Compound & System & Theory & Remark & Reaction energy for desorption [eV] \\
\hline
otherwise clean AlAs(001)-c(4×4)β & reaction H* → H(g) (desorption of a radical) at a surface As atom, a neighbouring As bears nothing, the dimer is the middle one of its block, 1.28 nm² cell & HSE06-D3(BJ)//r²SCAN+rVV10 & not checked against measurements; includes a rearrangement of the surface; the surface rearranged as it relaxed & 1.71 \\